DFT (r2SCAN) gives MgZn4STe4 in I-4m2 a conduction-band effective mass of 0.15 mₑ.